DFT results

Within DFT-PBEsol, a neutral vacant Co site (Vac_Co) (8-fold site) in Fe5Co2Ni (Pm) (32-atom cell, from the pure elements) is found to have a formation energy of 1.9 eV.
A neutral vacant Ta site (Va_Ta) (site 2 of 5) in Ta5VCN5 (P3m1) (48-atom cell, from the pure elements) was studied in PET-OMat-S (machine-learned potential), where its formation energy equals 3.1 eV.
Within DFT-r2SCAN, a neutral Sb-on-Br antisite (Sb_Br) (site 2 of 3) in Sr4SbBr5 (C2/m) (30-atom cell, from the pure elements) is found to have a formation energy of 4.0 eV.
Within DFT-HSE06, a neutral P-on-As antisite (P_As) (site 2 of 3) in Ga5Al2PAs6 (I-4m2) (28-atom cell, from the pure elements) (remark: doubtful: it includes the strain energy of another functional's geometry) is found to have a formation energy of -0.1 eV.
Within SevenNet-l3i5+D3(BJ) (machine-learned potential), a neutral vacant S site (Vac_S) (site 1 of 2) in TiS2I2 (C2/m) (30-atom cell, from the pure elements) is found to have a formation energy of 0.5 eV.
A neutral Ge vacancy in Sn2GeSe3 (P3m1) (24-atom cell, from the pure elements) was studied in DFT-r2SCAN (remark: doubtful: it includes the strain energy of another functional's geometry), where its formation energy equals -0.3 eV.
A neutral vacant Zr site (Vac_Zr) in HfZr2Pt4Sb4 (I-42m) (33-atom cell, from the pure elements) was studied in SevenNet-l3i5 (machine-learned potential), where its formation energy equals 3.0 eV.
A neutral vacant Ge site (Vac_Ge) (site 2 of 2) in GeSi5 (R3) (48-atom cell, Si-rich) was studied in DFT-PBEsol, where its formation energy equals 3.3 eV.